First-principles data

Within DFT (LDA), Sr3Ga2O6 in I4/mmm is found to have a heat of formation of -2.8 eV/atom.